{"compound": "SiCl3CH3 adsorbate on Mo(110)", "method": "optB88-vdW//rev-vdW-DF2", "remark": "the same calculation in rev-vdW-DF2 missed its lab check", "E_ads (negative if bound) [eV]": -0.76, "energy of formation from CH4(g), SiH4(g), HCl(g) and H2(g) [eV]": -3.22}
{"compound": "atomic fluorine adsorbed on the Ge(100)-(2×1) surface with one OH and one H per dimer, all OH groups on the same side of the dimer row", "system": "adsorbate loading of 0.78 per nm²", "method": "HSE06-D3//r2SCAN+rVV10", "remark": "not checked against measurements; a bond of the surface opens", "adsorption energy E_ads (negative = exothermic) [eV]": -3.17, "E_ads (vs. ½ F2) [eV]": -2.40}
{"compound": "MoF6 adsorbate on a bare β-Ga2O3(010) slab", "system": "0.73 intact molecules per nm²", "method": "ωB97M-V//r2SCAN+rVV10", "remark": "not checked against measurements; partly dissociated, with a bond stretched by over 18%; the surface is metastable, as it has a lower form; at best metastable, as a reacted form is lower in r2SCAN+rVV10; a bond of the surface opens", "adsorption energy E_ads (negative = exothermic) [eV]": -3.14}
{"compound": "MoF6 adsorbed on bare Cu2O(111)", "system": "coverage 0.81 per nm², intact", "method": "HSE06-D3//r2SCAN+rVV10", "remark": "not checked against measurements; partly dissociated, with a bond stretched by over 18%; the gap nearly closes, so it's sensitive to the cell and method; distant slab atoms move, so it may depend on the cell's size; the surface is metastable, as it has a lower form", "adsorption energy E_ads (negative = exothermic) [eV]": -2.11}
{"compound": "GaF3 adsorbed on the hydroxylated (0001) surface of α-Al2O3, with 15.3 bridging OH groups per nm²", "system": "0.73 intact molecules per nm²", "method": "HSE06-D3//r2SCAN+rVV10", "remark": "not checked against measurements", "adsorption energy E_ads (negative = exothermic) [eV]": -2.62}
{"compound": "AlHMe2 adsorbed on bare NiAl(110)", "system": "1.08 intact molecules per nm²", "method": "rev-vdW-DF2", "remark": "the same calculation in r2SCAN+rVV10 missed its lab check; partly dissociated, with a bond stretched by over 18%; counts from the monomer, though the vapour can be largely dimers", "adsorption energy E_ads (negative = exothermic) [eV]": -1.78}
{"compound": "NH3(ads) on Ir(111) with an initial EtCp coverage of 1.2 per nm²", "system": "1.61 nm² surface supercell", "method": "RPBE//rev-vdW-DF2", "remark": "the same calculation in rev-vdW-DF2 missed its lab check on clean surfaces", "E_ads (negative if bound) [eV]": -0.47}
{"compound": "TiI4 on a Si(100)-(2×1) slab whose dimer atoms each carry one Cl", "system": "0.85 intact molecules per nm²", "method": "r2SCAN+rVV10", "remark": "not checked against measurements; at best metastable, as a reacted form is lower in r2SCAN+rVV10", "adsorption energy E_ads (negative = exothermic) [eV]": -0.42}
{"compound": "GaEt3 adsorbed on bare Cu(111)", "system": "1.14 intact molecules per nm²", "method": "vdW-DF2", "remark": "the same calculation in r2SCAN+rVV10 missed its lab check", "adsorption energy E_ads (negative = exothermic) [eV]": -0.68}
{"compound": "O adatom on clean GaN(10-10)", "system": "adsorbate loading of 1.01 per nm²", "method": "RPBE-D3//r2SCAN+rVV10", "remark": "not checked against measurements", "adsorption energy E_ads (negative = exothermic) [eV]": -3.18, "E_ads (vs. ½ O2) [eV]": -0.29}
{"compound": "O adatom on clean IrO2(110)", "system": "adsorbate loading of 0.83 per nm²", "method": "rev-vdW-DF2", "remark": "the same calculation in r2SCAN+rVV10 missed its lab check; the thin slab distorts", "adsorption energy E_ads (negative = exothermic) [eV]": -4.32, "E_ads (vs. ½ O2) [eV]": -1.23}
{"compound": "tricarbonyl(1,3-cyclohexadiene)ruthenium adsorbed on bare β-Mo2N(001)", "system": "coverage 0.69 per nm², intact", "method": "rev-vdW-DF2", "remark": "the same calculation in r2SCAN+rVV10 missed its lab check; the surface is metastable, as it has a lower form; at best metastable, as a reacted form is lower in r2SCAN+rVV10", "adsorption energy E_ads (negative = exothermic) [eV]": -3.16}